Simulation summary

O8 V7 (P-1) by r2SCAN+U => E_f -2.25 eV per atom
B1 Rh3 Sc1 (P63/mmc) by DFT (r2SCAN) => E_f -0.77 eV per atom